Calculated properties

Within PBEsol, vacancy-mediated diffusion of substitutional Zn paired with a vacancy on the Ru sublattice along the Σ3 (112)[1-10] symmetric tilt boundary of CsCl-type RuAl (remark: not checked against measurements) is found to have a defect segregation energy with respect to bulk RuAl (negative = bound) of -0.66 eV.